- β-ZrF4(100) with one extra ZrF4 unit, ligand transfer F* + SnCl4 → Cl* + SnFCl3, which hands Cl to the added Zr atom (originally bonded to 6 F), 1.54 nm² cell: r²SCAN+rVV10 (remark: the saddle may be that of another motion) Bader charge of the reacting Zr atom at the transition state 2.77 e, Bader charge of the reacting F atom at the transition state -0.75 e, Bader charge of the reacting Sn atom at the transition state 2.31 e, Bader charge of the reacting Cl atom at the transition state -0.58 e
- bare m-ZrO2(-111), reaction N2H4 → NHNH2* + H* (dissociative adsorption), 1.33 nm² cell: r²SCAN+rVV10 (remark: charges from the smooth valence density) Bader charge of the reacting Zr atom at the transition state 2.60 e, Bader charge of the reacting O atom at the transition state -1.30 e, Bader charge of the reacting N atom at the transition state -0.93 e, Bader charge of the reacting H atom at the transition state 0.58 e